DFT results

formula & symmetry & case & functional & remark & result \\
\hline
InGaZnO4 & P2/m & interstitial F, Ga and Zn ordered in rows, charge 0, spin 1/2, about Cs symmetry, nucleus: In with 6 O at 2.16 to 2.25 Å, 5.15 Å from the atom with the most spin & PBEsol on HSE06 geometries & - & e²Qq/h of ¹¹⁵In 200 MHz; atomic spin population (Voronoi partitioning) -0.001 electrons \\
alpha-quartz silicon dioxide & P3$_2$21, No. 154 & As hopping between interstitial positions, path: the lowest for long-range travel along one line, charge -1 & PBEsol & not checked against measurements & migration barrier 0.67 eV \\